DFT results

We ran DFT (r2SCAN) on an In atom (with a share of the trapped electrons; neighbours O at 2.15, 2.19, 2.25, 2.29 and 2.37 Å; nearest metal Zn at 2.88 Å; 2.88 Å from the defect) at interstitial H (charge -1; as a hydroxyl; nearest metals Zn at 2.5 Å, In at 2.7 Å, In at 2.9 Å, In at 2.9 Å and In at 3.1 Å) in amorphous In-Zn oxide (In:Zn = 5:1) (remark: not checked against measurements; a learned potential made the glass; it may ionize in a larger cell; metals trap two of the electrons, and in HSE06 such forms are almost never as stable as charge +1; includes a lasting rearrangement of the glass; without the cell's charged background, about 0.2 eV higher per unit of positive charge; with the core hole its sign may differ) and found that its In 1s BE shift (initial state only) vs. mean In BE of the defect-free film is 0.32 eV and its In 1s binding energy shift without final-state effects, relative to the same atom in the absence of the defect is 0.19 eV.

We ran DFT (r2SCAN) on an In atom (bonded to 5 O; 3.41 Å from the defect) at interstitial H (charge -1; as H on metal; nearest metals Zn at 1.6 Å, In at 1.8 Å, Zn at 2.3 Å, Zn at 3.3 Å and In at 3.4 Å) in amorphous In-Zn oxide (In:Zn = 1:2) (remark: not checked against measurements; a learned potential made the glass; usually not the lowest form at this charge; without the cell's charged background, about 0.2 eV higher per unit of positive charge; with the core hole its sign may differ) and found that its In 1s BE shift (initial state only) vs. mean In BE of the defect-free film is 0.07 eV and its In 1s binding energy shift without final-state effects, relative to the same atom in the absence of the defect is 0.04 eV.